Calculated properties

r2SCAN-L predicts that intermetallic PdPtSn₄ (P4/mmm) has a cell volume per atom of 23.3 Å³/atom.
HSE06 gives a (112̄0)-oriented surface of NaGaSi (sodium gallium silicide) (P6₃/mmc) (4.1 Å thin film) a calculated E_gap of 1.10 eV.
r²SCAN gives the (001) surface of RuRh4 (I4/m) (7.5 Å film) a density of states within about 0.2 eV of the Fermi energy of 1.673 states/eV per atom.
SevenNet-0+D3(BJ) (machine-learned potential) predicts that ScSb₃Se₄Te₂ (Pm) has a formation energy of -0.60 eV atom⁻¹.
PET-MAD-S 1.6 (machine-learned potential) predicts that FrRb₄H₅ (francium rubidium hydride) (Immm) has a compression modulus of 12 GPa.
r2SCAN+SOC predicts that YSc₂N₃ (yttrium scandium nitride) (Pmmn) (remark: doubtful) has an electron effective mass m* of 0.22 m0.
r²SCAN predicts that CaCrF5 (C2/c) has a highest spin moment of any atom of 2.520 μB.
r2SCAN-L predicts that the (100) surface of BaAg2SiS2Te2 (C2) (17.8 Å film) (remark: doubtful: the cells may differ in a second way, such as a distortion that only some of them made, so their differences needn't come from the stated change) has a calculated smallest direct gap of 1.312 eV.
r²SCAN gives NbMnAu2 (P4/mmm) a density of states within about 0.4 eV of the Fermi energy of 0.574 states/eV per atom and a highest spin moment of any atom of 4.059 μB.
r²SCAN gives the (001) surface of HfCoGe (Pnma) (10.7 Å film) a work function φ of 3.73 eV.
r2SCAN+D3(BJ) predicts that an intermetallic Cu₈Sn(001) slab (I4/mmm) (7.4 Å thin film) (remark: doubtful: the k-mesh, or the interpolation on it, may be too coarse) has a density of states within about 0.2 eV of the Fermi energy of 0.214 states/eV per atom.
r²SCAN predicts that the (100) surface of K4AgCl5 (I4) (9.5 Å film) has a surface energy σ of 0.20 J m⁻².
PBEsol gives BaMgZn2Ga2 (P-3m1) a formation energy of -0.31 eV atom⁻¹.
PBEsol predicts that the (001) surface of Hf2RuAu6 (C2/m) (12.4 Å film) has a density of states within about 0.2 eV of the Fermi energy of 0.353 states/eV per atom.
PBEsol gives a (100) film of intermetallic MgYAl₄ (film thickness ca. 9 Å, Miller–Bravais indices {11-20} in the hexagonal parent, Ag substitution at the outermost Mg positions) a work function φ of 4.02 eV.
optPBE-vdW gives YLuS3 (Cmcm) a cell volume per atom of 22.3 Å³/atom.